Calculated properties

Sc5Si3 [#193] was studied in r2SCAN, where its ρ(300 K) for 8 nm × 8 nm wire from r2SCAN equals 122.7 micro-ohm cm.

Within a fit to the RPA's screening (on r²SCAN's bands), cubic cadmium sulfide [#216] is found to have a reciprocal screening length of 1.23 Å⁻¹.

TiCa2O4 [#61] was studied in HSE06 (remark: without LO-TO splitting), where its top zone-centre optical mode equals 824 cm^-1.

The (20-1) surface of Ga2HgSe3 [#11] was studied in r2SCAN, where its specific surface energy equals 0.15 J/m2.

Within a photodiode's simulation (drift-diffusion from r²SCAN+rVV10 and HSE06, with an input set by hand), ordered Mg0.6Hg0.4Se [#119] (wavelength: 940, thickness: 600, diameter: 5, bias: 1.2, gap: HSE06, bands: hse06, shift: -0.13) (remark: with an input set by hand) is found to have a photodiode cut-off frequency of 4.37 GHz, a quantum efficiency under 940 nm illumination of 63 %, a bandwidth × quantum efficiency of 2.76 GHz and a saturation current density J_sat of 1531.4 A/cm².

Within r²SCAN+rVV10, the (013) surface of SnHf2 [#62] is found to have a specific surface energy of 1.83 J/m2.

Experiment gives Cu6SnWS8 (F-43m) a density of 4.88 g/cm³ (kiddcreekite, cubic, X-ray density). Cu6SnWS8 [F-43m] was studied in r2SCAN, where its ρ equals 4.95 g cm⁻³, its formation energy with respect to competing phases equals -20 meV atom⁻¹ and its cohesive energy Ec equals 4.13 eV atom⁻¹.

Within r²SCAN+rVV10, antiperovskite SnPr3N is found to have an E_f of -1.11 eV atom⁻¹.